compound, space group, case, theory, remark, result
orthorhombic HfZr₄CN₄, "Imm2, No. 44", -, HSE06, doubtful: it includes the strain energy of another functional's geometry, E_form -1.7 eV/atom
hexagonal Pd₆Cu₂Ge, "P6̄2m, No. 189", "(101̄0) surface plane, film 18.8 angstroms in thickness", WC, -, DOS within ~0.2 eV of EF 0.477 states/eV per atom
tetragonal HfZrPd₂Cu₂Al₂, "P4̄m2, No. 115", -, r²SCAN, -, a-axis length 4.452 Å; length of lattice vector c 6.323 Å
tetragonal Ti₂Fe₂RhPtAl₂, "P4̄m2, No. 115", "substitutional Ru on the Rh site, substituted fraction x = 1/4", PBEsol, -, a-axis length 4.193 Å; length of lattice vector c 5.964 Å; average nearest-neighbor distance at the 8-coordinate dopant site 2.545 Å; per-atom volume change ΔV/V0 -0.205 %
B2 PdAl, -, "substitutional W on the Pd site, substituted fraction x = 1/16", SOGGA11, doubtful, substitutional energy 2.2 eV
orthorhombic Mo₂C, "Pnnm, No. 58", "(010) surface plane, film 10.4 angstroms in thickness", r²SCAN, -, surface energy γ 3.1 J m-2
rhombohedral Rb₂AuCl, "R3̄m, No. 166", "(101̄0) surface plane, film 8.1 angstroms in thickness", mBEEF, doubtful: it includes the strain energy of another functional's geometry, surface energy γ 0.3 J m-2
tetragonal WRu₃Al₂, "P4/mmm, No. 123", "(101) surface plane, film 11.4 angstroms in thickness", r²SCAN+SOC, -, calculated electronic band gap 0.0 eV
rhombohedral RuCoNi₂, "R3̄m, No. 166", "(101̄0) surface plane, film 6.6 angstroms in thickness", HSE06, -, calculated electronic band gap 0.0 eV
tetragonal SrMg₂Zn₂, "I4/mmm, No. 139", "neutral Zn vacancy, 25-atom simulation cell, with respect to the elemental phases", SevenNet-0 (machine-learned potential), -, energy of formation 0.6 eV
SrLa₅Ag₆, -, "(010) slab, film thickness ~8 Å, {110}-oriented with respect to the parent cubic axes, Mg in place of the outermost Ag", PBEsol, doubtful, DOS within ~0.2 eV of EF 1.378 states/eV per atom
V, Pm-3n, -, HSE06, -, DOS within ~0.2 eV of EF 0.516 states/eV per atom
ZrTiN2, P-3m1, "(10-10) surface, 3.6 Å film", PBEsol, -, work function Φ 3.5 eV
Rb2KTlI4, P2/m, -, r²SCAN+D3(BJ), -, calculated max. energy gap near EF 3.920 eV; calculated energy gap between occupied and unoccupied states 3.920 eV
Mg3Ge2, P43212, -, r²SCAN, -, DOS within ~0.4 eV of EF 0.265 states/eV per atom
orthorhombic Sn₄Cd₂Te₅S, "Cmmm, No. 65", -, PET-OMat-S (machine-learned potential), -, Debye temperature from elastic constants 182.4 K